First-principles data

ordered In$_{0.75}$Ga$_{0.25}$Se$_{0.5}$S$_{0.5}$ (R3m, No. 160) | MACE-MPA-0+D3(BJ) (machine-learned potential) | formation energy -0.5 eV per atom
ScGaAlInO6 (R3) | SevenNet-0+D3(BJ) (machine-learned potential) | volume 11 Å³ per atom